When Ba4PtP [P2/m] is calculated with HSE, the elastic Debye temperature θD is 98.22 K.
When LuAgOS [Cmme] is calculated with GGA-PBEsol, the elastic Debye temperature θD is 260.7 K.
When InGaAlSb3 [Cm] is calculated with PET-OMAD-S (machine-learned potential), the elastic Debye temperature θD is 224.4 K.
We ran GGA-PBEsol on BeCd3S2Se2 [R3m] and found that its elastic Debye temperature θD is 226.6 K.
We ran DFT-LDA on Cs2Sn2O3 [R-3m] and found that its elastic Debye temperature θD is 223.6 K.
When Li2AlRhO4 [P2/m] is calculated with GGA-PBEsol, the elastic Debye temperature θD is 640.5 K.
When Ta3NbW2Ru2 [Pmm2] is calculated with GGA-PBEsol, the elastic Debye temperature θD is 347.6 K.
We ran r²SCAN on Ge2SnS2Se [P3m1] (remark: doubtful: it relaxed to a cell whose proportions differ from the given one's by over 8%) and found that its elastic Debye temperature θD is 213.7 K.